First-principles data

- cubic BaPtGa in P2₁3, neutral Ba monovacancy (VBa), barium chemical potential at its upper limit: r2SCAN E_form 3.01 eV